DFT results

## TaFeP (Pnma, no. 62)
r²SCAN+rVV10 results
ρ_calc: 12.01 g/cm^3
E_hull (compound itself excluded from the hull): -65 meV atom⁻¹
E_coh: 6.34 eV/atom
N(E_F): 0.23 per eV per atom

## CuGeAsTe (Pca2_1, no. 29)
DFT-r2SCAN results
ρ_calc: 5.79 g/cm^3
E_hull (compound itself excluded from the hull): 26 meV atom⁻¹
E_coh: 3.30 eV/atom
N(E_F): 0.02 per eV per atom

## Cu2MgGeTe4 (I-42m, no. 121)
r²SCAN+rVV10 results
ρ_calc: 5.43 g/cm^3
E_hull (compound itself excluded from the hull): 31 meV atom⁻¹
E_coh: 3.31 eV/atom

## Cu2In2SiS6 (Cc)
r²SCAN+rVV10 results
ρ_calc: 4.28 g/cm^3
E_hull (compound itself excluded from the hull): 41 meV atom⁻¹
E_coh: 3.98 eV/atom
lab value: Cu2In2SiS6 (monoclinic): density 4.2342 g/cm³ (X-ray density)

## MgMnGe (P4/nmm, no. 129)
DFT-r2SCAN results
ρ_calc: 4.79 g/cm^3
E_hull (compound itself excluded from the hull): -36 meV atom⁻¹
E_coh: 3.24 eV/atom
N(E_F): 0.29 per eV per atom

## Rb2Li2SiO4 (P-1)
DFT-r2SCAN results
ρ_calc: 3.60 g/cm^3
E_hull (compound itself excluded from the hull): -18 meV atom⁻¹
E_coh: 4.69 eV/atom

## ZrAl2Si (I-4m2)
DFT-r2SCAN results
ρ_calc: 4.38 g/cm^3
E_hull (compound itself excluded from the hull): 52 meV atom⁻¹
E_coh: 4.85 eV/atom
N(E_F): 0.21 per eV per atom

## Ca4Bi3 (I-43d, no. 220)
r²SCAN+rVV10 results
ρ_calc: 5.93 g/cm^3
E_hull (compound itself excluded from the hull): 0 meV atom⁻¹
E_coh: 3.39 eV/atom
N(E_F): 0.72 per eV per atom

## nickel monophosphide (Pbca, no. 61)
r²SCAN+rVV10 results
ρ_calc: 6.01 g/cm^3
E_hull (compound itself excluded from the hull): 19 meV atom⁻¹
E_coh: 4.71 eV/atom
N(E_F): 0.28 per eV per atom

## Ba2RhAu (Amm2, no. 38)
r²SCAN+rVV10 results
ρ_calc: 7.95 g/cm^3
E_hull (compound itself excluded from the hull): 37 meV atom⁻¹
E_coh: 3.94 eV/atom
N(E_F): 0.21 per eV per atom

## Ti4CN3 (I4/mmm, no. 139)
r²SCAN-L results
ρ_calc: 5.28 g/cm^3
N(E_F): 0.33 per eV per atom

## CsAuSiS3 (C2/m, no. 12)
r²SCAN+rVV10 results
ρ_calc: 4.49 g/cm^3
E_hull (compound itself excluded from the hull): -5 meV atom⁻¹
E_coh: 4.03 eV/atom